{"formula": "amorphous Si3N4 with 4.3 NH2 and 4.3 NH per nm²", "case": "reaction Mo(PhEt)2 → Mo(PhEt)* + PhEt (Mo(PhEt)2 = bis(ethylbenzene)molybdenum) at a full inhibitor layer of acetic acid (bound by AcOH + NH2* → C2H3O2* + NH3; 4.3 per nm²), less one molecule per cell,, 1.16 nm² cell, gas at 10 Pa", "xc": "transition-state theory on r²SCAN+rVV10", "remark": "not checked against measurements; from a constrained structure, not a true saddle; its edge-sharing tetrahedra may be unusually reactive; one patch of a glass that a learned potential made; other bonds change too; the slab has a lower form; the true top may be higher; with estimated vibrations", "log10 of the net rate per site in s⁻¹ at 150 °C, ignoring competing reactions": -15.6, "log10 of the net rate per site in s⁻¹ at 250 °C, ignoring competing reactions": -13.3, "log10 of the net rate per site in s⁻¹ at 350 °C, ignoring competing reactions": -11.7}
{"formula": "amorphous SiO₂ with 4.1 OH per 100 Å² of surface", "case": "reaction [C8H11O2Si]* + Mo(CO)6 → [C8H11O2Si]Mo(CO)5* + CO at a full inhibitor layer of trimethoxy(phenyl)silane (bound by SiPh(OMe)3 + H* → SiC8H11O2* + CH4O; 2.1 per nm²), 1.45 nm² slab cell, gas phase at 10 Pa", "xc": "transition-state theory on HSE06-D3(BJ)//r²SCAN+rVV10", "remark": "not checked against measurements; one patch of a glass that a learned potential made; the slab has a lower form; with estimated vibrations", "log10 of the net rate per site in s⁻¹ at 150 °C, ignoring competing reactions": -7.9, "log10 of the net rate per site in s⁻¹ at 250 °C, ignoring competing reactions": -6.3, "log10 of the net rate per site in s⁻¹ at 350 °C, ignoring competing reactions": -5.2}
{"formula": "hydroxylated monoclinic ZrO₂(1̄11) facet bearing 4.5 bridging OH groups per square nanometer", "case": "reaction O-H* + HfCl4 → O-HfCl3* + HCl at a full inhibitor layer of ethanol (bound by EtOH + OH* → C2H5O* + H2O; 4.5 per nm²), less one molecule per cell,, 1.33 nm² slab cell, gas phase at 10 Pa", "xc": "transition-state theory on rev-vdW-DF2//r²SCAN+rVV10", "remark": "not checked against measurements; from a constrained structure, not a true saddle; the true top may be higher; with estimated vibrations", "log10 of the net rate per site in s⁻¹ at 150 °C, ignoring competing reactions": 4.1, "log10 of the net rate per site in s⁻¹ at 250 °C, ignoring competing reactions": 4.1, "log10 of the net rate per site in s⁻¹ at 350 °C, ignoring competing reactions": 4.1}
{"formula": "bare Ru(0001)", "case": "reaction Hf(MeCp)2Me(OMe) → Hf(MeCp)2(OMe)* + Me* (Hf(MeCp)2Me(OMe) = methoxo(methyl)bis(methylcyclopentadienyl)hafnium) at a full inhibitor layer of acetylacetone (enol) (bound by Hacac → C5H7O2* + ½ H2; 2.5 per nm²), 1.57 nm² cell, gas at 10 Pa", "xc": "transition-state theory on optB88-vdW//r²SCAN+rVV10", "remark": "not checked against measurements; from a constrained structure, not a true saddle; the product can fall back, so it assumes a further step that takes 1 s; with estimated vibrations", "log10 of the net rate per site in s⁻¹ at 150 °C, ignoring competing reactions": -7.4, "log10 of the net rate per site in s⁻¹ at 250 °C, ignoring competing reactions": -9.4, "log10 of the net rate per site in s⁻¹ at 350 °C, ignoring competing reactions": -10.7}
{"formula": "amorphous HfO2 with 6.7 OH per nm²", "case": "reaction SiMe3(NMe2) → SiMe3* + NMe2* (with further changes of bonds; SiMe3(NMe2) = (dimethylamino)trimethylsilane), 1.19 nm² cell, gas at 10 Pa", "xc": "transition-state theory on r²SCAN+rVV10", "remark": "this method missed its lab check on sticking probabilities; one patch of a glass that a learned potential made; other bonds change too; the product can fall back, so it assumes a further step that takes 1 s; with estimated vibrations", "log10 of the net rate per site in s⁻¹ at 150 °C, ignoring competing reactions": -8.0, "log10 of the net rate per site in s⁻¹ at 250 °C, ignoring competing reactions": -7.1, "log10 of the net rate per site in s⁻¹ at 350 °C, ignoring competing reactions": -6.6, "log10 of the net rate per site in s⁻¹ at 450 °C, ignoring competing reactions": -7.2}
{"formula": "bare Cu(111)", "case": "reaction RuO4 → RuO3* + O* at a full inhibitor layer of CF3COOH (bound by CF3COOH → C2O2F3* + ½ H2; 6.1 per nm²), less one molecule per cell,, 1.48 nm² cell, gas at 10 Pa", "xc": "transition-state theory on rev-vdW-DF2//r²SCAN+rVV10", "remark": "not checked against measurements; its electronic state is in doubt; the inhibitors move aside, over an unknown barrier; the product can fall back, so it assumes a further step that takes 1 s; with estimated vibrations", "log10 of the net rate per site in s⁻¹ at 150 °C, ignoring competing reactions": -7.1, "log10 of the net rate per site in s⁻¹ at 250 °C, ignoring competing reactions": -5.6, "log10 of the net rate per site in s⁻¹ at 350 °C, ignoring competing reactions": -4.6}
{"formula": "bare W(110) surface", "case": "reaction Hf(OiPr)4 → C12H27HfO4* + H* (by C-H scission; Hf(OiPr)4 = tetraisopropoxohafnium) at a full inhibitor layer of butanethiol (bound by BuSH → C4H9* + S* + ½ H2; 2.7 per nm²), 1.48 nm² slab cell, gas phase at 10 Pa", "xc": "transition-state theory on r²SCAN+rVV10", "remark": "not checked against measurements; an unconfirmed saddle; assumes that the H is carried off; with estimated vibrations", "log10 of the net rate per site in s⁻¹ at 150 °C, ignoring competing reactions": -10.1, "log10 of the net rate per site in s⁻¹ at 250 °C, ignoring competing reactions": -9.4, "log10 of the net rate per site in s⁻¹ at 350 °C, ignoring competing reactions": -8.9}
{"formula": "clean TiN(100)", "case": "reaction Si(nPr)Cl3 → Si(nPr)Cl2* + Cl* (Si(nPr)Cl3 = trichloro(propyl)silane), 1.16 nm² slab cell, gas phase at 10 Pa", "xc": "transition-state theory on r²SCAN+rVV10", "remark": "this method missed its lab check on sticking probabilities; the product can fall back, so it assumes a further step that takes 1 s", "log10 of the net rate per site in s⁻¹ at 150 °C, ignoring competing reactions": 3.0, "log10 of the net rate per site in s⁻¹ at 250 °C, ignoring competing reactions": 2.5, "log10 of the net rate per site in s⁻¹ at 350 °C, ignoring competing reactions": 1.9, "log10 of the net rate per site in s⁻¹ at 450 °C, ignoring competing reactions": 0.0}
{"formula": "bare Mo(110) surface", "case": "reaction PhSH → SPh* + H* (by S-H scission; PhSH = benzenethiol), 1.12 nm² slab cell, gas phase at 10 Pa", "xc": "transition-state theory on optB88-vdW//r²SCAN+rVV10", "remark": "r2SCAN+rVV10 missed its lab check on sticking probabilities; an upper limit; no saddle was found", "log10 of the net rate per site in s⁻¹ at 150 °C, ignoring competing reactions": 4.4, "log10 of the net rate per site in s⁻¹ at 250 °C, ignoring competing reactions": 4.3, "log10 of the net rate per site in s⁻¹ at 350 °C, ignoring competing reactions": 4.3, "log10 of the net rate per site in s⁻¹ at 450 °C, ignoring competing reactions": 4.3}
{"formula": "wurtzite CoO(0001) with 5.7 bridging OH per nm² (a model of cobalt's native oxide)", "case": "reaction Hf(NEtMe)4 → Hf(NEtMe)3* + NEtMe* (with further changes of bonds; Hf(NEtMe)4 = tetrakis(ethylmethylamido)hafnium), 1.40 nm² cell, gas at 10 Pa", "xc": "transition-state theory on r²SCAN+rVV10", "remark": "this method missed its lab check on sticking probabilities; a higher saddle may lie on the way; includes a rearrangement of the surface; other bonds change too; the product can fall back, so it assumes a further step that takes 1 s; with estimated vibrations", "log10 of the net rate per site in s⁻¹ at 150 °C, ignoring competing reactions": 3.2, "log10 of the net rate per site in s⁻¹ at 250 °C, ignoring competing reactions": 3.6, "log10 of the net rate per site in s⁻¹ at 350 °C, ignoring competing reactions": 2.4, "log10 of the net rate per site in s⁻¹ at 450 °C, ignoring competing reactions": -0.5}
{"formula": "amorphous Al2O3 with 7.2 OH per nm²", "case": "reaction [C8H17S]* + MoCl5 → Cl* + [C8H17S]MoCl4 at a full inhibitor layer of 1-octanethiol (bound by OctSH + OH* → C8H17S* + H2O; 4.5 per nm²), 1.11 nm² cell, gas at 10 Pa", "xc": "transition-state theory on r²SCAN+rVV10", "remark": "not checked against measurements; from a constrained structure, not a true saddle; one patch of a glass that a learned potential made; the separated products may be too high; the slab has a lower form; the top may be a constrained point on the way into the layer; with estimated vibrations", "log10 of the net rate per site in s⁻¹ at 250 °C, ignoring competing reactions": -3.2, "log10 of the net rate per site in s⁻¹ at 400 °C, ignoring competing reactions": -2.6, "log10 of the net rate per site in s⁻¹ at 550 °C, ignoring competing reactions": -2.2}
{"formula": "Si(100)-(2×1), with one H on each dimer atom", "case": "reaction GeCl4 → GeCl3* + Cl*, 1.18 nm² cell, gas at 10 Pa", "xc": "transition-state theory on rev-vdW-DF2//r²SCAN+rVV10", "remark": "this method missed its lab check on sticking probabilities; with estimated vibrations", "log10 of the net rate per site in s⁻¹ at 150 °C, ignoring competing reactions": -21.2, "log10 of the net rate per site in s⁻¹ at 250 °C, ignoring competing reactions": -17.0, "log10 of the net rate per site in s⁻¹ at 350 °C, ignoring competing reactions": -14.2, "log10 of the net rate per site in s⁻¹ at 450 °C, ignoring competing reactions": -12.1}